DFT results

At the MACE-MPA-0 (machine-learned potential) level, BaPb₃O₄ in Cmmm, orthorhombic shows a Voigt–Reuss–Hill shear modulus of 31.96 GPa, a Young's modulus (Voigt–Reuss–Hill average) of 85.09 GPa, a Poisson's ratio (Voigt–Reuss–Hill average) of 0.331, a longitudinal wave velocity of the polycrystalline aggregate of 3.777 km/s, a speed of sound (shear waves, polycrystal) of 1.898 km/s and a Debye temperature ΘD from the average sound velocity of 236.4 K.
At the r²SCAN level, PtTi in C2/m, monoclinic shows a calculated band gap of 0.00 eV.
According to PBEsol, indium orthotantalate (InTaO₄) in Cmcm, orthorhombic (-2.4% isotropic strain within the (001) plane) has a calculated band gap of 2.88 eV.
According to AM05, Ag2In3Sn in C2/m has a density of electronic states g(E) within roughly 0.2 eV on either side of the Fermi level of 0.422 states/eV per atom.
According to PBEsol, CdMnOS in Pmmn, orthorhombic (↑↓↑↓ spin order) (remark: doubtful) has an energy relative to the ferromagnetically initialized state of -65.06 meV per Mn atom.
According to optPBE-vdW, Al₅PtCo₂ in I4/mmm, tetragonal (remark: without LO-TO splitting) has a maximum zone-center phonon frequency (no LO-TO splitting) of 359 cm^-1.
According to HISS, ZrTeFI in R3m has a calculated minimum vertical band gap of 1.680 eV and a hole conductivity effective mass (directional harmonic mean) of 0.717 m0.
According to AM05, Cd₂SnSSe₂ in P-3m1, trigonal has a density of electronic states g(E) within roughly 0.2 eV on either side of the Fermi level of 0.097 states/eV per atom.
At the PBEsol level, PdSn in Pnma (+1.6% uniaxial strain along [010]) shows a density of electronic states g(E) within roughly 0.2 eV on either side of the Fermi level of 0.236 states/eV per atom.
At the TM level, MgCd₂ZnSe₄ in P1, triclinic (remark: doubtful: it includes the strain energy of another functional's geometry) shows a formation enthalpy of -0.72 eV/atom.
According to PBEsol, Fe₇Al in I4/mmm, tetragonal (+3.6% isotropic strain within the (001) plane) has a cell parameter a of 4.098 Å, a c of 10.90 Å, a theoretical density of 7.578 g/cc, an avg. NN distance rNN of 2.442 Å, a shortest Fe–neighbor distance in the first coordination shell of 2.428 Å and a longest Fe–neighbour distance in the first coordination sphere of 2.898 Å.
At the HSE06 level, BaTeP2O8 in C2/m shows a calculated minimum vertical band gap of 4.397 eV.